When the (010) surface of ordered In0.8Al0.2P0.6As0.4 (Cm) (4.2 Å thick) is calculated with HSE06@PBE, the calculated energy band gap is 2.35 eV. We ran rev-vdW-DF2 on a two-dimensional crystal of PbSb2Te4 (R-3m) (2L) and found that its electron affinity (EA) is 4.58 eV.